Computed values

r2SCAN meta-GGA run on Ru2PtGa4 (I4/mmm) finished: density of states within about 0.4 eV of the Fermi energy = 0.378 states/eV per atom
OFR2 run on Pt4SSe5Te2 (P3m1), As substituting for Se (site 1 of 5), 1 in 15 finished: density of states within about 0.4 eV of the Fermi energy = 0.284 states/eV per atom
WC run on Zr2NbRh (P4/mmm) finished: density of states within about 0.4 eV of the Fermi energy = 1.004 states/eV per atom
HSE06 hybrid DFT run on W5Mo7 (C2/m) (remark: doubtful) finished: density of states within about 0.4 eV of the Fermi energy = 0.394 states/eV per atom
HSE06 hybrid DFT run on HfTiMnRh (P4mm) finished: density of states within about 0.4 eV of the Fermi energy = 0.201 states/eV per atom
r2SCAN meta-GGA run on full-Heusler ScPd2Pb, neutral lead antisite on the scandium site (Pb_Sc), 32-atom cell finished: density of states within about 0.4 eV of the Fermi energy = 0.453 states/eV per atom
DFT (PBEsol) run on MnFe2Pt2Ni5 (P4mm), nickel-site gallium (Ga_Ni) (site 5 of 5), 20% Ga finished: density of states within about 0.4 eV of the Fermi energy = 1.066 states/eV per atom, near-EF spin polarization = -34.13 %, net spin magnetic moment per cell = 10.68 μ_B, largest atomic spin magnetic moment = 2.753 μ_B
HISS run on ScMnSi (P4/nmm) finished: density of states within about 0.4 eV of the Fermi energy = 0.271 states/eV per atom, near-EF spin polarization = -47.65 %, largest atomic spin magnetic moment = 4.209 μ_B